Cr₃SnN (space group R3̄m) was studied in GGA-PBE, where its total magnetic moment per atom equals 0.0 Bohr magnetons per atom. InGaPBi (space group Pmm2) was studied in revTPSS, where its electronic density of states near the Fermi level (within about 0.2 eV) equals 0.137 states/eV per atom. ordered Ag₂S₀.₅Se₀.₅ (space group Amm2) was studied in GGA-PBEsol, where its computed smallest direct gap equals 0.644 eV. Within PET-OMat-S (machine-learned potential), In4AlP5 (space group R3m) (-2% biaxial strain in the (0001) plane) is found to have a strain energy per atom of 8.804 meV per atom and an average in-plane stress (tensile positive) of -2.880 GPa.